DFT results

β-Sn, -0.8% biaxial strain in the (100) plane
functional: DFT-r2SCAN
lowest optical phonon frequency at Γ (imaginary shown as negative): 47.31 cm-1

Mo2NiRh (Cmmm)
functional: MS-PBEl
heat of formation: -0.07 eV per atom

K3ZnF6 (P-1), +1.5% biaxial strain in the (001) plane
functional: r2SCAN+D3(BJ)
volume per atom: 16.1 Å³ per atom

B2CO (I-42d), at 5 GPa
functional: DFT-PBEsol
volume per atom: 6.3 Å³ per atom

Al2SbAs (P-4m2), 1 + 1 superlattice
functional: DFT-r2SCAN
volume per atom: 26.0 Å³ per atom

Mg3Ir2RhAl3 (P-62m)
functional: PET-OMAD-S (machine-learned potential)
GH: 56.25 GPa
Young's modulus (Voigt–Reuss–Hill average): 147.0 GPa
second-order elastic constant C11: 220.9 GPa
second-order elastic constant C12: 110.0 GPa
second-order elastic constant C13: 87.76 GPa
second-order elastic constant C33: 156.3 GPa

Y4Ge2BrCl3 (Cm)
functional: HSE06+D3(BJ)
heat of formation: -1.89 eV per atom

Sr2GeO4 (Fddd)
functional: r2SCAN+D3(BJ)-ATM
heat of formation: -2.77 eV per atom

ordered In0.2Ga0.8Sb (R3m)
functional: DFT-PBEsol
volume per atom: 29.7 Å³ per atom

Hf3Ti2In (Cmmm), at 3 GPa
functional: DFT-PBEsol
electronic DOS in a window of about ±0.2 eV centered on the Fermi energy: 1.216 states/eV per atom

Bi2ScAlO6 (R3)
functional: Hartree-Fock
remark: doubtful
computed band gap Eg: 11.80 eV

NaGeP (P63mc)
functional: DFT-PBEsol
lowest optical phonon frequency at Γ (imaginary shown as negative): 48.54 cm-1
average electronic part of the relative permittivity: 10.75
isotropically averaged refractive index n(λ → ∞): 3.279

HfZrCN (Pmm2)
functional: PET-OMat-S (machine-learned potential)
volume per atom: 12.4 Å³ per atom

CdGeSeTe (P3m1)
functional: HISS
computed band gap Eg: 0.00 eV

Na2Pd3 (C2/m)
functional: DFT-HSE06
volume per atom: 20.6 Å³ per atom

AuGaSnS4 (I-4)
functional: WC
computed minimum direct band gap: 0.833 eV